With DFT-r2SCAN, we obtain for a Li-for-In substitution (LiIn) in cubic In2O3 (In site with C2 point symmetry, q = +1, N_unpaired = 1) (remark: rough, as an atom is too loosely held to be harmonic) a smallest eigenvalue of the on-site force-constant matrix of Li of 1.8 eV/Å², an on-site force constant of Li along the intermediate principal axis of 3.5 eV/Å² and a largest eigenvalue of the on-site force-constant matrix of Li of 4.7 eV/Å².